ordered Na$_{0.5}$Li$_{0.5}$Se (space group P3m1, trigonal) by LAK (remark: doubtful: it includes the strain energy of another functional's geometry) => energy relative to the P63/mmc order -13.82 meV/atom